* InAl<sub>4</sub>BAs<sub>6</sub> [#156], Zn<sub>In</sub>, 1 in 4: DFT (PBEsol) (remark: doubtful: it includes the strain energy of another functional's geometry) ΔE<sub>sub</sub> -0.2 eV
* Ba<sub>2</sub>Au<sub>3</sub>Ga<sub>4</sub>Ge [#21], Si<sub>Ga</sub> (site 2 of 3), 1 in 12: rev-vdW-DF2 (remark: doubtful: it includes the strain energy of another functional's geometry) ΔE<sub>sub</sub> 0.3 eV
* NbRhSi [#62], Pt<sub>Rh</sub>, 1 in 8: DFT (PBEsol) ΔE<sub>sub</sub> 0.0 eV
* TaSn<sub>3</sub>S<sub>4</sub>Se<sub>4</sub> [#6], As<sub>Se</sub> (site 1 of 3), 1 in 8: rVV10 ΔE<sub>sub</sub> 0.9 eV